DFT results

Within DFT (r2SCAN), TiRuPtSn in Imm2 is found to have an a-axis lattice constant of 4.117 angstrom, a lattice constant b of 4.117 angstrom, a cell length c of 7.493 angstrom, a density ρ of 12.10 g cm⁻³, a mean nearest-neighbour (NN) spacing of 2.783 angstrom and a mean separation ⟨d⟩ between platinum and its 12 closest neighbors of 2.826 angstrom.